DFT results

## FrGaTe2 (#140)
r2SCAN+rVV10 results
bulk modulus B: 21 GPa

## KNa2SrPd6B2 (#191)
DFT (r2SCAN) results
density: 6.21 g cm⁻³
formation energy ΔE_cp relative to the most competing phases: 7 meV per atom
cohesive energy per atom: 3.86 eV/atom
D(E_F): 0.18 per eV per atom

## Ga2AlAs3 (#119)
r2SCAN+rVV10 results
atomic volume: 22.6 Å^3/atom

## BeCdSi2As4 (#82)
r2SCAN+rVV10 results
modulus of rigidity: 46 GPa
modulus of elasticity in tension: 115 GPa

## Mg3Hg2Be5F20 (#70)
DFT (r2SCAN) results
formation energy: -3.18 eV/atom

## Ni2VSn (#139)
DFT (r2SCAN) results
calculated energy gap: 0.00 eV

## TiRh3Al2 (Cmmm)
r2SCAN-L results
atomic volume: 13.9 Å^3/atom

## Ni4Si (#87), (231) face, no spin
DFT (r2SCAN) results
workfunction: 4.96 eV